formula  symmetry  method  remark  result  experiment
tetragonal ScPd7As2  I4/mmm, No. 139  PET-OMat-S (machine-learned potential)  -  VRH shear modulus G 42.47 GPa; E_VRH 115.3 GPa; elastic stiffness coefficient c11 179.8 GPa; elastic stiffness coefficient c12 107.8 GPa; elastic stiffness coefficient c13 117.8 GPa; elastic stiffness coefficient c33 171.8 GPa  -
cubic beryllium peroxide (BeO2)  Pa-3, No. 205  DFT (PBEsol)  -  VRH shear modulus G 169.2 GPa; E_VRH 401.7 GPa; elastic stiffness coefficient c11 363.4 GPa; elastic stiffness coefficient c12 138.7 GPa; elastic stiffness coefficient c44 222.8 GPa; Poisson's ratio (Hill) 0.187  -
tetragonal AcZnAsO  P4/nmm, No. 129  MACE-MPA-0 (machine-learned potential)  -  VRH shear modulus G 35.69 GPa; E_VRH 91.72 GPa; elastic stiffness coefficient c11 147.5 GPa; elastic stiffness coefficient c12 49.16 GPa; elastic stiffness coefficient c13 46.87 GPa; elastic stiffness coefficient c33 83.60 GPa  -
monoclinic MoCo4  C2/m, No. 12  CHGNet 0.3.0 (machine-learned potential)  -  VRH shear modulus G 74.38 GPa; E_VRH 200.4 GPa; elastic stiffness coefficient c11 291.3 GPa; elastic stiffness coefficient c12 166.6 GPa; elastic stiffness coefficient c13 194.7 GPa; elastic stiffness coefficient c33 275.1 GPa  -
orthorhombic Pt4NiAl2Co3  Amm2, No. 38  PET-OMat-S (machine-learned potential)  -  VRH shear modulus G 83.61 GPa; E_VRH 218.4 GPa; highest Gamma-point phonon wavenumber of the calculated cell 313.8 cm⁻¹; Poisson's ratio (Hill) 0.306; aggregate compressional wave velocity V_P 4.744 km s⁻¹; S-wave velocity of the polycrystalline material 2.507 km s⁻¹  -
BaYPt2  P4/mmm  PET-OMAD-S (machine-learned potential)  -  VRH shear modulus G 26.59 GPa; E_VRH 71.40 GPa; elastic stiffness coefficient c11 114.8 GPa; elastic stiffness coefficient c12 55.05 GPa; elastic stiffness coefficient c13 49.33 GPa; elastic stiffness coefficient c33 144.2 GPa  -
Sc2Ir3Ga  P-3m1  PET-MAD-S 1.6 (machine-learned potential)  -  VRH shear modulus G 83.98 GPa; E_VRH 219.2 GPa; elastic stiffness coefficient c11 310.4 GPa; elastic stiffness coefficient c12 134.3 GPa; elastic stiffness coefficient c13 117.8 GPa; elastic stiffness coefficient c33 329.5 GPa  -
rhombohedral ZrAuCuNi3  R3m, No. 160  SevenNet-0 (machine-learned potential)  -  VRH shear modulus G 51.58 GPa; E_VRH 140.4 GPa; highest Gamma-point phonon wavenumber of the calculated cell 317.4 cm⁻¹; mixing enthalpy with respect to F-43m ZrAuCu4 and F-43m ZrAuNi4 -13.71 meV/atom; Poisson's ratio (Hill) 0.361; aggregate compressional wave velocity V_P 4.697 km s⁻¹  -
K2MgZrSe3S  Pm  DFT (PBEsol)  -  VRH shear modulus G 25.31 GPa; E_VRH 63.52 GPa; highest Gamma-point phonon wavenumber of the calculated cell 280.6 cm⁻¹; mixing enthalpy with respect to P2/m K2MgZrS4 and P2/m K2MgZrSe4 0.948 meV/atom; Poisson's ratio (Hill) 0.255; aggregate compressional wave velocity V_P 4.459 km s⁻¹  -
Nb  Im-3m  PET-OMAD-S (machine-learned potential)  -  VRH shear modulus G 22.19 GPa; E_VRH 63.40 GPa; elastic stiffness coefficient c11 196.3 GPa; elastic stiffness coefficient c12 123.0 GPa; elastic stiffness coefficient c44 15.66 GPa; Poisson's ratio (Hill) 0.428  shear modulus = 37.5 GPa (bcc, polycrystal, 298 K, commercial purity), Young's modulus = 105 GPa (293 K, isotropic aggregate), C11 = 245 GPa (single crystal, 298 K), C12 = 132 GPa (single crystal, 298 K), C44 = 28.2 GPa (bcc, single crystal, 298 K), Poisson's ratio = 0.38 (bcc, 293 K)
monoclinic MgHgZn6SeSTe6  Cm, No. 8  SevenNet-l3i5 (machine-learned potential)  -  VRH shear modulus G 17.85 GPa; E_VRH 47.27 GPa; highest Gamma-point phonon wavenumber of the calculated cell 295.9 cm⁻¹; mixing enthalpy with respect to Cm Mg2Zn6SeSTe6 and Cm Hg2Zn6SeSTe6 -0.108 meV/atom; Poisson's ratio (Hill) 0.324; aggregate compressional wave velocity V_P 3.579 km s⁻¹  -
NaTl3Br4  Cmmm  DFT (PBEsol)  -  VRH shear modulus G 7.90 GPa; E_VRH 21.02 GPa; Poisson's ratio (Hill) 0.330  -
tetragonal CsNiC2N2Br  I4/mmm, No. 139  DFT (r2SCAN)  -  VRH shear modulus G 15.29 GPa; E_VRH 40.06 GPa; elastic stiffness coefficient c11 101.6 GPa; elastic stiffness coefficient c12 64.45 GPa; elastic stiffness coefficient c13 8.57 GPa; elastic stiffness coefficient c33 31.23 GPa  -
AgTaSe3  Cmcm  PET-OMAD-S (machine-learned potential)  -  VRH shear modulus G 23.66 GPa; E_VRH 64.56 GPa; highest Gamma-point phonon wavenumber of the calculated cell 240.8 cm⁻¹; Poisson's ratio (Hill) 0.364; aggregate compressional wave velocity V_P 3.615 km s⁻¹; S-wave velocity of the polycrystalline material 1.669 km s⁻¹  -
orthorhombic Mg2Hf2ZnCd3  Fmmm, No. 69  PET-OMat-S (machine-learned potential)  -  VRH shear modulus G 31.47 GPa; E_VRH 82.89 GPa; highest Gamma-point phonon wavenumber of the calculated cell 235.3 cm⁻¹; mixing enthalpy with respect to P4/mmm MgHfZn2 and P4/mmm MgHfCd2 20.07 meV/atom; Poisson's ratio (Hill) 0.317; aggregate compressional wave velocity V_P 3.784 km s⁻¹  -
trigonal Hf2Ni4ZnIn  P-3m1, No. 164  MACE-MPA-0 (machine-learned potential)  -  VRH shear modulus G 55.78 GPa; E_VRH 148.4 GPa; elastic stiffness coefficient c11 218.9 GPa; elastic stiffness coefficient c12 110.1 GPa; elastic stiffness coefficient c13 102.7 GPa; elastic stiffness coefficient c33 242.1 GPa  -
monoclinic Nb3VCu8  C2/m, No. 12  PET-OMat-S (machine-learned potential)  -  VRH shear modulus G 38.20 GPa; E_VRH 105.9 GPa; highest Gamma-point phonon wavenumber of the calculated cell 242.7 cm⁻¹; mixing enthalpy with respect to Immm NbCu2 and Immm VCu2 -0.693 meV/atom; Poisson's ratio (Hill) 0.386; aggregate compressional wave velocity V_P 4.914 km s⁻¹  -
tetragonal Fe5CoRh2  I4/mmm, No. 139  PET-OMat-S (machine-learned potential)  -  VRH shear modulus G 75.08 GPa; E_VRH 198.3 GPa; highest Gamma-point phonon wavenumber of the calculated cell 296.5 cm⁻¹; mixing enthalpy with respect to Im-3m Fe5Rh3 and Im-3m Fe5Co3 15.38 meV/atom; Poisson's ratio (Hill) 0.321; aggregate compressional wave velocity V_P 5.648 km s⁻¹  -
monoclinic W2Se3Te  P2/m, No. 10  PET-OMAD-S+D3(BJ) (machine-learned potential)  -  VRH shear modulus G 48.19 GPa; E_VRH 118.1 GPa; Poisson's ratio (Hill) 0.225  -
WTaMoRu5  Cm  PET-OMat-S (machine-learned potential)  -  VRH shear modulus G 96.47 GPa; E_VRH 257.8 GPa; highest Gamma-point phonon wavenumber of the calculated cell 248.8 cm⁻¹; mixing enthalpy with respect to Fmm2 WMo2Ru5 and Fmm2 WTa2Ru5 5.025 meV/atom; Poisson's ratio (Hill) 0.336; aggregate compressional wave velocity V_P 5.392 km s⁻¹  -
rhombohedral TlLaCu2Cl6  R-3, No. 148  PET-MAD-S 1.6 (machine-learned potential)  -  VRH shear modulus G 2.37 GPa; E_VRH 6.83 GPa; highest Gamma-point phonon wavenumber of the calculated cell 285.9 cm⁻¹; Poisson's ratio (Hill) 0.441; aggregate compressional wave velocity V_P 2.459 km s⁻¹; S-wave velocity of the polycrystalline material 0.801 km s⁻¹  -
monoclinic Bi3Te2Se2  C2/m, No. 12  GFN1-xTB (tight binding)  doubtful: it relaxed to a cell whose proportions differ from the given one's by over 8%  VRH shear modulus G 8.93 GPa; E_VRH 25.48 GPa; Poisson's ratio (Hill) 0.426  -
monoclinic FePtAu4  C2/m, No. 12  EAM (force field)  -  VRH shear modulus G 40.13 GPa; E_VRH 112.0 GPa; highest Gamma-point phonon wavenumber of the calculated cell 190.1 cm⁻¹; Poisson's ratio (Hill) 0.395; aggregate compressional wave velocity V_P 3.547 km s⁻¹; S-wave velocity of the polycrystalline material 1.475 km s⁻¹  -
triclinic Al2Si2S3O3  P1, No. 1  hybrid DFT (HSE06)  -  VRH shear modulus G 60.09 GPa; E_VRH 151.5 GPa; Poisson's ratio (Hill) 0.261; aggregate compressional wave velocity V_P 7.945 km s⁻¹; S-wave velocity of the polycrystalline material 4.518 km s⁻¹; θ_D from elastic constants 615.4 K  -